Computed values

1. UCrCsS4 in P-1, No. 2: r2SCAN+rVV10 density of states effective mass for electrons 3.8 m₀, N_C (300 K) 1.8e+20 cm^-3, spacing of the two lowest conduction bands in the spin channel of the CBM 0.02 eV, E_CBM(opposite spin) − E_CBM 0.94 eV, effective mass of holes 5.9 m₀, density-of-states mass m_d* for holes 7.2 m₀